First-principles data

β-Ga2O3 (C2/m) with Zr on 8.33% of the Ga sites (3.2×10²¹ cm⁻³) (periodic array of neutral dopants, site beside 6 O, at the undoped r2SCAN lattice, no spin-orbit coupling) was studied in LAK on r2SCAN geometries (remark: the same calculation in HSE06 missed its lab check; the mass is rough, as the band is strongly mixed), where its electron optical effective mass equals 0.817 m₀ and its unscreened Drude plasma energy equals 2.31 eV.